DFT-HSE06 predicts that the Mg_Zr–Ta_Zr center in baddeleyite (zirconium dioxide) (charge 0, spin 1/2, about C1 symmetry, nucleus: Zr with 7 O at 2.03 to 2.27 Å, 2.2 Å from the atom with the most spin) (remark: this charge is never the stable one; the isotropic part is numerically unsure by about 3 MHz; the isotropic part lacks core polarization) has an A(⁹¹Zr) principal value (smallest in magnitude) of 10.3 MHz, a ⁹¹Zr principal hyperfine coupling constant of intermediate magnitude of 10.6 MHz and a ⁹¹Zr principal hyperfine coupling constant of largest magnitude of 12.4 MHz.